Task: estimate the r2SCAN meta-GGA result for an O atom (bonded to 2 Ga and 1 Zn; 3.72 Å from the defect) at an O vacancy (charge +2; the missing O was bonded to 1 In, 1 Ga and 1 Zn; nearest metals Ga at 2.0 Å, Zn at 2.1 Å, In at 2.3 Å, Ga at 2.6 Å and Ga at 3.3 Å) in amorphous InGaZnO4 of low density (5.53 g/cm³) (remark: not checked against measurements; a learned potential made the glass; includes a lasting rearrangement of the glass; without the cell's charged background, about 0.2 eV higher per unit of positive charge; with the core hole its sign may differ).
Answer: ΔE_B(O 1s, initial state) with respect to the pristine-film O average -0.24 eV and O 1s BE shift (initial state only, same atom, defective minus pristine) 0.12 eV

Q: What does r2SCAN meta-GGA give for an O atom (bonded to 1 In and 2 Zn; 3.49 Å from the defect) at an O vacancy (charge 0; the missing O was bonded to 4 In; nearest metals In at 1.9 Å, In at 2.0 Å, In at 2.6 Å, In at 2.6 Å and In at 3.6 Å) in amorphous InGaZnO_x (In/Ga/Zn molar ratio 3/1/1) (remark: not checked against measurements; a learned potential made the glass; with the core hole its sign may differ)?
A: The ΔE_B(O 1s, initial state) with respect to the pristine-film O average is -0.10 eV and the O 1s BE shift (initial state only, same atom, defective minus pristine) is -0.06 eV.

Task: estimate the r2SCAN meta-GGA result for an O atom (bonded to 4 Zn; 2.03 Å from the defect) at interstitial H (charge -1; as a hydroxyl; nearest metals Zn at 2.3 Å, Zn at 2.5 Å, Zn at 2.6 Å, In at 2.7 Å and Zn at 3.0 Å) in a-InZnO (In:Zn = 1:3) (remark: not checked against measurements; a learned potential made the glass; it may ionize in a larger cell; metals trap two of the electrons, and in HSE06 such forms are almost never as stable as charge +1; without the cell's charged background, about 0.2 eV higher per unit of positive charge; with the core hole its sign may differ).
Answer: ΔE_B(O 1s, initial state) with respect to the pristine-film O average -0.37 eV and O 1s BE shift (initial state only, same atom, defective minus pristine) -0.74 eV

Task: estimate the r2SCAN meta-GGA result for an O atom (bonded to 3 Ga; 3.81 Å from the defect) at an O vacancy holding one H (charge -1; as H on metal; the missing O was bonded to 2 In, 1 Ga and 1 Zn; nearest metals In at 2.0 Å, In at 2.2 Å, Ga at 2.2 Å, Zn at 2.3 Å and Ga at 3.5 Å) in amorphous InGaZnO_x (In/Ga/Zn molar ratio 1/3/2) (remark: not checked against measurements; a learned potential made the glass; metals trap two of the electrons, and in HSE06 such forms are almost never as stable as charge +1; without the cell's charged background, about 0.2 eV higher per unit of positive charge; with the core hole its sign may differ).
Answer: ΔE_B(O 1s, initial state) with respect to the pristine-film O average 0.27 eV and O 1s BE shift (initial state only, same atom, defective minus pristine) 0.00 eV

Q: What does r2SCAN meta-GGA give for an O atom (bonded to 2 In and 1 Zn; to 3 In and 1 Zn without the defect; 2.54 Å from the defect) at an O vacancy holding one H (charge +1; as H on metal; the missing O was bonded to 1 In, 1 Ga and 2 Zn; nearest metals Ga at 1.7 Å, Zn at 2.1 Å, In at 2.5 Å, Zn at 2.8 Å and Zn at 3.5 Å) in amorphous InGaZnO_x (In/Ga/Zn molar ratio 4/2/3) (remark: not checked against measurements; a learned potential made the glass; without the cell's charged background, about 0.2 eV higher per unit of positive charge; with the core hole its sign may differ)?
A: The ΔE_B(O 1s, initial state) with respect to the pristine-film O average is 0.51 eV and the O 1s BE shift (initial state only, same atom, defective minus pristine) is 0.00 eV.

Task: estimate the r2SCAN meta-GGA result for an O atom (bonded to 3 In; to 3 In and 1 Ga without the defect; 2.88 Å from the defect) at an O vacancy holding one H (charge +1; as H on metal; the missing O was bonded to 2 In and 2 Zn; nearest metals In at 2.1 Å, In at 2.3 Å, Zn at 2.5 Å, Zn at 3.1 Å and In at 3.7 Å) in amorphous InGaZnO_x (In/Ga/Zn molar ratio 2/1/2) (remark: not checked against measurements; a learned potential made the glass; without the cell's charged background, about 0.2 eV higher per unit of positive charge; with the core hole its sign may differ).
Answer: ΔE_B(O 1s, initial state) with respect to the pristine-film O average -0.12 eV and O 1s BE shift (initial state only, same atom, defective minus pristine) -0.19 eV

Task: estimate the r2SCAN meta-GGA result for an O atom (bonded to 2 In and 1 Zn; 3.22 Å from the defect) at interstitial H (charge -1; as H on metal; nearest metals In at 1.8 Å, Zn at 2.2 Å, Zn at 2.5 Å, Zn at 3.2 Å and In at 3.3 Å) in amorphous InGaZnO_x (In/Ga/Zn molar ratio 5/1/6) (remark: not checked against measurements; a learned potential made the glass; usually not the lowest form at this charge; without the cell's charged background, about 0.2 eV higher per unit of positive charge; with the core hole its sign may differ).
Answer: ΔE_B(O 1s, initial state) with respect to the pristine-film O average -0.15 eV and O 1s BE shift (initial state only, same atom, defective minus pristine) 0.05 eV

Q: What does r2SCAN meta-GGA give for an O atom (bonded to 1 Ga and 2 Zn; 3.15 Å from the defect) at an O vacancy (charge 0; the missing O was bonded to 1 Ga and 2 Zn; nearest metals Zn at 1.3 Å, Ga at 1.8 Å, Zn at 2.8 Å, Ga at 3.0 Å and Zn at 3.1 Å) in a-GaZnO (Ga:Zn = 2:1) (remark: not checked against measurements; a learned potential made the glass; includes a lasting rearrangement of the glass; with the core hole its sign may differ)?
A: The ΔE_B(O 1s, initial state) with respect to the pristine-film O average is -0.24 eV and the O 1s BE shift (initial state only, same atom, defective minus pristine) is 0.19 eV.